Calculated properties

An Ag substitutional on Al (site 1 of 2) in D022 niobium trialuminide (1 out of 27) was studied in r2SCAN, where its mean density of states in a window of roughly ±0.4 eV centred on E_F equals 0.258 states/eV per atom.
Within r2SCAN+SOC, a neutral interstitial B atom in ordered Zr0.4Ti0.6N (Immm, No. 71) (50 atoms/cell) is found to have a mean density of states in a window of roughly ±0.4 eV centred on E_F of 0.384 states/eV per atom.
Within TM, Cr3Si (Pm-3n) is found to have a mean density of states in a window of roughly ±0.4 eV centred on E_F of 0.676 states/eV per atom.
Within r2SCAN, C substituting for O (6-fold site) in T′-La2CuO4 (I4/mmm) (1 in 20) is found to have a mean density of states in a window of roughly ±0.4 eV centred on E_F of 0.207 states/eV per atom.
Mo substituting for Fe in FeIr3 (Pm-3m) (1 in 8) was studied in r2SCAN, where its mean density of states in a window of roughly ±0.4 eV centred on E_F equals 0.801 states/eV per atom, its spin polarisation near the Fermi level equals 20.96 %, its net spin magnetisation per cell equals 26.96 Bohr magnetons and its maximum site-projected spin moment equals 3.380 Bohr magnetons.
A W substitutional on Sc (next to 2 As, 3 Sb and 1 Te) in Sc4Sb2AsTe (P2/m, No. 10) (1 out of 16) was studied in HSE06, where its mean density of states in a window of roughly ±0.4 eV centred on E_F equals 0.240 states/eV per atom.
A neutral Mo-on-Al antisite in WMo2Al (P42/mmc, No. 131) (32 atoms/cell) was studied in HSE06, where its mean density of states in a window of roughly ±0.4 eV centred on E_F equals 0.406 states/eV per atom.
Within SCAN, Sc4Ge2Sb (I-42d) is found to have a mean density of states in a window of roughly ±0.4 eV centred on E_F of 0.720 states/eV per atom.